DFT results

Compound, Space group, Functional, Effective mass of electrons [m_0]
InCs5Br6, C2/m, r2SCAN+rVV10, 1.50
SrNi2(PO4)2·2H2O, C2/m, r2SCAN+U, 28.00
GdCeO2Te, I4mm, r²SCAN, 3.70
Ca5GeBi2, Pnma, r2SCAN+rVV10, 0.74
magnesium orthotellurate, P2_1/c, r²SCAN, 0.46
In2SrP2, R-3m, r2SCAN+rVV10, 0.11
Ra2CmTaO6, Fm-3m, r²SCAN, 0.57
Tb3PmN4, P2/c, r²SCAN, 0.17
SrZnAsF, P4/nmm, r²SCAN, 0.25
scheelite strontium tungstate, I4_1/a, r²SCAN, 3.40
Rb2KHoF6, Fm-3m, r²SCAN, 0.54
Cs2EuSnCl6, Fm-3m, r2SCAN+rVV10, 0.60
Na2K4AsP, P-6m2, r2SCAN+rVV10, 0.18
C12H12CoN8, P21/c, r2SCAN+rVV10, 20.00
ThLa2S5, Pnma, r²SCAN, 0.82
CsTlHgS2, P2/c, r2SCAN+rVV10, 0.40